Computed values

Bi₂O₁₂SnSr₅ (space group P2₁/c, No. 14)
functional: hybrid DFT (HSE06)
theoretical band-gap energy (incl. SOC): 2.41 eV

Li₄O₂₂PoTa₇ (space group P1, No. 1)
functional: r2SCANh
theoretical band-gap energy (incl. SOC): 1.53 eV
D_calc: 7.41 g/cm^3
decomposition energy (negative if stable): 59 meV atom⁻¹

Mg₈Mo₁₆O₅₅Te (space group P1, No. 1)
functional: HSEsol
theoretical band-gap energy (incl. SOC): 2.56 eV
D_calc: 3.59 g/cm^3
decomposition energy (negative if stable): 29 meV atom⁻¹

AgAl₉P₄Se₈ (space group C2, No. 5)
functional: hybrid DFT (HSE06)
theoretical band-gap energy (incl. SOC): 2.00 eV

Al₁₂FeMo₁₁O₃₆ (space group Cm, No. 8)
functional: r2SCAN+U
theoretical band-gap energy (incl. SOC): 1.28 eV

F₆₄PdSb₁₆Zn₇ (space group C2/m, No. 12)
functional: hybrid DFT (HSE06)
theoretical band-gap energy (incl. SOC): 2.73 eV

AgBi₁₆Lu₁₅O₄₈ (space group P1, No. 1)
functional: r2SCANh
theoretical band-gap energy (incl. SOC): 2.61 eV
D_calc: 9.31 g/cm^3
decomposition energy (negative if stable): 49 meV atom⁻¹

Mg₂₄O₃₂RuZn₇ (space group Pm3̄m, No. 221)
functional: hybrid DFT (HSE06)
theoretical band-gap energy (incl. SOC): 2.76 eV